Calculated properties

Formula & Space group & System & Theory & Remark & Isotropic ⁴⁵Sc hyperfine coupling a [MHz] & Axial ⁴⁵Sc hyperfine coupling b (A∥ = a + 2b) [MHz] \\
\hline
monoclinic HfO$_2$ & No. 14 & Sc replacing Hf neighboring F replacing O, charge +1, spin 1/2, on the O site with 3 Hf at a mean 2.08 Å, about C1 symmetry, nucleus: Sc with 6 O at 2.09 to 2.21 Å and 1 F at 2.19 Å, part of the defect, 2.16 Å from the atom with the most spin & DD-PBE0 on HSE06 geometries & transition-metal guests' couplings missed their lab check & -11.5 & 0.30 \\
4H-SiC & No. 186 & Ti replacing Si neighboring Sc replacing Si, 4H polytype, charge 0, spin 1/2, on the quasi-cubic site of Si and the quasi-cubic site of Si, about C1 symmetry, nucleus: Sc with 4 C at 2.08 to 2.17 Å, part of the defect, 2.17 Å from the atom with the most spin & HSE06 & transition-metal guests' couplings missed their lab check & 63.1 & 31.1 \\
wurtzite AlN & - & Sc replacing Al neighboring Be replacing Al, charge 0, spin 1/2, about C1 symmetry, nucleus: Sc with 4 N at 2.04 to 2.08 Å, part of the defect, 3.78 Å from the atom with the most spin & r2SCAN on HSE06 geometries & transition-metal guests' couplings missed their lab check & -0.11 & 0.52 \\